First-principles data

Ca2AlNbO6 (space group Fm-3m, #225) | SevenNet-l3i5 (machine-learned potential) | V/N: 12 Å³/atom